Simulation summary

pair of neutral Zr and Os atoms in vacuum, energetically most favorable electronic state identified / scalar-relativistic r2SCAN / HOMO level at 0.35 Å separation -5.18 eV / HOMO level at 0.4 Å separation -1.86 eV / HOMO level at 0.45 Å separation -2.33 eV / HOMO level at 0.5 Å separation -2.78 eV / HOMO level at 0.6 Å separation -2.63 eV / HOMO level at 0.7 Å separation -2.47 eV
a-In–Ga–Zn–O with cation ratio In:Ga:Zn = 4:2:3, In atom (with a share of the trapped electrons; neighbours O at 2.11, 2.11 and 2.23 Å; nearest metal In at 2.80 Å; 2.76 Å from the defect) at interstitial H (charge -1; as a hydroxyl; nearest metals In at 2.6 Å, In at 2.7 Å, In at 2.8 Å, In at 2.8 Å and Zn at 3.1 Å) / LAK on r2SCAN geometries (remark: such values missed their lab check, which had only other elements; a learned potential made the glass; it may ionize in a larger cell; metals trap two of the electrons, and in HSE06 such forms are almost never as stable as charge +1; includes a lasting rearrangement of the glass) / C_Q(¹¹⁵In) -328 MHz / electric-field-gradient (EFG) asymmetry η 0.59
Mo(NH₂)(CO)₃* → Mo(NH)(CO)₃* + H* on the Mo/N-terminated β-Mo₂N(001) surface / rev-vdW-DF2 / N-H bond length in the transition state (breaking bond) 1.34 Å / magnitude of the imaginary frequency at the transition state in the rigid-slab approximation 1110 cm-1 / net atomic Bader charges summed over the adsorbate in the transition state -1.91 e / zero-point energy correction to the forward activation energy -0.18 eV
a-SiO₂ slab with 4.1 surface OH per nm², reaction [C2H3O2]* + Mo(PhEt)2 → [C2H3O2]Mo(PhEt)* + PhEt (Mo(PhEt)2 = bis(ethylbenzene)molybdenum) at a full inhibitor layer of acetic acid (bound by AcOH + OH* → C2H3O2* + H2O; 3.4 per nm²), less one molecule per cell,, slab cell with a surface area of 1.45 nm² / HSE06-D3(BJ)//r2SCAN+rVV10 (remark: not checked against measurements; one patch of a glass that a learned potential made; the separated products may be too high; the slab has a lower form) / overall energy change of reaction from isolated reactants to isolated products 1.85 eV
Ge(111) capped by a monolayer of Cl, one on each topmost Ge, etch step (*Ge)GeCl3 → *GeCl + GeCl2(g) (GeCl2 leaving; once the site has reacted with 2 HCl), A = 1.25 nm² per surface cell / r2SCAN+rVV10 (remark: this method missed its lab check on desorption; includes the strain of a crowded layer) / overall reaction energy to the desorbed products 0.03 eV / desorption energy (E_des) of the gas-phase product 0.35 eV
NiAl (space group Pm-3m), step along [010] on the Al-ended (100) surface, unreconstructed, one layer high, from the vicinal (301) surface with terraces 8.6 Å wide, second lowest-energy edge termination in PBEsol at midway chemical potentials, whose least coordinated atom is Al with 6 neighbours, with 0.5 more Al atoms per period than the crystal and its terraces would have / DFT-PBEsol (remark: the same calculation in r2SCAN+rVV10 missed its lab check; may include a rearrangement that the flat terrace's cell can't make) / ledge energy per edge period with μ at the mean of its pure-element bounds 603 meV / step formation energy β per unit length (chemical potentials halfway between the elemental limits) 210.5 meV/Å / E_step per period (Ni-rich, μ_Ni = μ of pure Ni) 942 meV / E_step per period (Al-rich, μ_Al = μ of pure Al) 263 meV
slab model of the monoclinic HfO₂ (010) surface (P21/c, free-standing, 6 cation layers), clean surface, 1×2 supercell / HSE06 on r2SCAN+rVV10 geometries (remark: not checked against measurements) / surface energy (mean of both faces) 1.43 J/m^2 / ΔE vs. bulk monoclinic (P21/c) 392.2 meV per cation / magnitude of the vacuum-level step across the film 0.00 eV
silicon, Zn at a substitutional site paired with the Na interstitial (Zn(Si)–Naᵢ), lowest-energy configuration for each charge state / DD-r2SCAN / lowest of the three principal elastic dipole components, charge -1, Fermi level pinned to the VBM (positive = lattice dilation) 9.4 eV / middle eigenvalue of the elastic dipole tensor, charge state -1, EF at the valence band maximum (positive for lattice expansion) 9.4 eV / P_max(q = -1, EF = E_VBM), largest eigenvalue of the elastic dipole tensor (positive = expansion) 10.0 eV
pair of neutral Xe and Bi atoms in vacuum, zero of energy at infinitely separated atoms, lowest electronic state obtained / scalar-relativistic PBE0 (remark: not checked against measurements; lacks spin-orbit coupling, which matters here) / V(r = 1.2 Å) 177.7 eV / V(r = 1.3 Å) 122.1 eV / V(r = 1.4 Å) 85.38 eV / V(r = 1.5 Å) 60.38 eV / V(r = 1.6 Å) 42.98 eV / V(r = 1.8 Å) 21.96 eV
amorphous InGaZnO4 (cooled at 3 K/ps), O atom (bonded to 2 In, 1 Ga and 1 Zn; 3.57 Å from the defect) at an O vacancy holding one H (charge -1; as H on metal; the missing O was bonded to 3 In; nearest metals In at 1.9 Å, In at 1.9 Å, In at 2.0 Å, Zn at 2.9 Å and Ga at 3.5 Å) / DFT-r2SCAN (remark: not checked against measurements; a learned potential made the glass; metals trap two of the electrons, and in HSE06 such forms are almost never as stable as charge +1; includes a lasting rearrangement of the glass; without the cell's charged background, about 0.2 eV higher per unit of positive charge; with the core hole its sign may differ) / initial-state chemical shift of the O 1s binding energy from its mean in the defect-free film 0.16 eV / O 1s BE shift (initial state only, same atom, defective minus pristine) -0.01 eV
bimolecular gas-phase exchange RuOF₄ + AlCl₃ → RuOClF₃ + AlCl₂F / ωB97X-D3(BJ) / ΔrS(298 K, 1 bar) 19.5 J/(mol K) / ΔZPE_rxn -0.2 kJ mol⁻¹
gas-phase DEA reaction SnClI₃ + e⁻ → SnClI₂⁻ + I / r2SCAN-D4//ωB97X-D3(BJ) (remark: not checked against measurements) / thermochemical threshold Eth(0 K) -1.62 eV
β-ZrF₄ (1̄11) surface, top Zr atom (originally bonded to 6 F) carrying 1 Cl (the surface has 1 F fewer), A = 1.80 nm² per surface cell / r2SCAN+rVV10 / net Bader charge on the Zr atom 2.80 e / distance the Zr atom is displaced outwards 0.01 Å / length of the shortest bond between Zr and a surface atom 1.98 Å / number of remaining Zr–surface bonds 5
the reaction N2H4* → 2 NH2* on Ru(0001) precovered with 11.8 O per nm², 1.02 nm² cell / harmonic transition-state theory on rev-vdW-DF2 (remark: this method missed its lab check on clean surfaces' barriers; the layer rearranges into a higher form than its reference, and a lower one may exist) / log10 of the forward rate constant in s⁻¹ at 200 °C 3.4 / log10 of the forward rate constant in s⁻¹ at 300 °C 5.0 / log10 of the forward rate constant in s⁻¹ at 400 °C 6.2 / log10 of the backward rate constant in site⁻¹ s⁻¹ at 300 °C and unit coverages -1.9
amorphous gallium zinc oxide with an atomic Ga:Zn ratio of 1:5, Zn atom (bonded to 4 O at 1.96 to 2.00 Å), defect-free, melt-quenched sample 2 / HSE06 on r2SCAN geometries (remark: such values missed their lab check; a learned potential made the glass) / electric quadrupole interaction constant C_Q(⁶⁷Zn) -16.5 MHz
gas-phase dissociation NsBu2 → CH3CH2CH(CH3)NC(CH3)CH2CH3 + H, parent molecule: di-sec-butylaminyl radical / PBE0-D3(BJ)//ωB97X-D3(BJ) (remark: not checked against measurements) / bond dissociation energy D_0 1.27 eV